Simulation summary

At the GGA-PBEsol level, the (11-20) surface of Y4CuZn2Ga in R-3m (7.4 Å film) shows a work function Φ of 3.63 eV.
At the GGA-PBEsol level, the (100) surface of Co2Zn2Ga in P4/mbm (5.9 Å film) shows a work function Φ of 4.38 eV.
According to N12, a (110) film of Pd2Au8Ag (about 8 Å thick (on the ordered crystal's own axes), with Hg for the outermost Au) has a work function Φ of 4.43 eV.
At the HSE level, Cr2B(101) in No. 140 (9.8 Å thick film) shows a work function Φ of 4.11 eV. As measured, Cr2B (Fddd) has a work function of 2.46 eV (extrapolated to 0 K from linear high-temperature dependence).
At the GAM level, Sc4HfN5(010) in No. 71 (6.7 Å thick film) (remark: doubtful) shows a work function Φ of 2.31 eV.
According to r2SCAN+SOC, VRh3Ga2(110) in No. 123 (8.0 Å thick film) has a work function Φ of 4.74 eV.
According to GGA-PBEsol, η-AuSn4(001) in No. 68 (9.8 Å thick film) has a work function Φ of 4.39 eV.
According to BEEF-vdW, the (11-20) surface of Sb4Te3 in R-3m (10.8 Å film) has a work function Φ of 4.77 eV.
At the HISS level, ScGe(101) in No. 141 (7.6 Å thick film) shows a work function Φ of 2.73 eV.
According to DFT-LDA, a sheet of Nb7S12 in No. 12 (2 monolayers) has a work function Φ of 6.24 eV.
According to GGA-PBEsol, CaCoMnGe2(100) in No. 119 (3.9 Å thick film) has a work function Φ of 3.73 eV.
According to vdW-DF-cx, SrRuGe3(100) in No. 107 (6.6 Å thick film) has a work function Φ of 3.63 eV.
According to HSE, a (101) film of Fe4CoSi (around 11 Å in thickness, indices relative to the ordered structure's axes) has a work function Φ of 3.86 eV.
According to HSE03, the (11-20) surface of Sr2LaRh in R3m (4.1 Å film) (remark: doubtful: the cells may differ in a second way, such as a distortion that only some of them made, so their differences needn't come from the stated change) has a work function Φ of 2.37 eV.
At the HSE level, the (101) surface of ZrTa5Nb4 in P4/mmm (9.7 Å film) shows a work function Φ of 3.66 eV.
At the DFT-LDA level, Zr4GeC2As(11-20) in No. 187 (5.0 Å thick film) shows a work function Φ of 3.83 eV.
At the HSE level, Pt2PdSi4(10-11) in No. 166 (9.9 Å thick film) shows a work function Φ of 4.98 eV.
According to r²SCAN, LaY4Al2(10-11) in No. 166 (13.5 Å thick film) has a work function Φ of 3.05 eV.
At the GGA-PBEsol level, Zr3CAs(110) in No. 63 (6.6 Å thick film) shows a work function Φ of 3.28 eV.
According to r²SCAN, HfNiGe(100) in No. 62 (6.4 Å thick film) has a work function Φ of 4.56 eV.
According to HSE12, HfTi2Zn3(101) in No. 123 (12.0 Å thick film) (remark: doubtful) has a work function Φ of 3.77 eV.
According to r2SCAN+rVV10, the (11-20) surface of PdNiIn2Bi in P3m1 (6.7 Å film) has a work function Φ of 4.28 eV.
At the optB88-vdW level, the (100) surface of HfB in Cmcm (10.5 Å film) shows a work function Φ of 3.98 eV.
According to MS1, TiNiAs(001) in No. 62 (10.6 Å thick film) has a work function Φ of 3.79 eV.
According to GGA-PBEsol, CaZnGe(10-10) in No. 189 (17.9 Å thick film) has a work function Φ of 2.87 eV.
At the HISS+SOC level, the (100) surface of Ba4Sr3Ca2 in C2/m (9.0 Å film) shows a work function Φ of 2.26 eV.
At the v2-sregTM level, LaIr2B2C(100) in No. 139 (5.8 Å thick film) shows a work function Φ of 4.22 eV.
At the MS0 level, Zr2PtGe(010) in No. 11 (3.9 Å thick film) shows a work function Φ of 3.79 eV.
According to r²SCAN, the (001) surface of NiV2S4 in C2/m (15.6 Å film) has a work function Φ of 5.36 eV.
At the r²SCAN level, NbRuAu(100) in No. 63 (7.6 Å thick film) shows a work function Φ of 4.16 eV.
At the GGA-PBEsol level, a (100) film of Pt2Pd2Sn (t_film ≈ 9 Å, surface ∥ parent {100}_tet) shows a work function Φ of 4.90 eV.
At the HSE level, the (110) surface of HfTi2AlN in Cmcm (6.0 Å film) shows a work function Φ of 3.53 eV.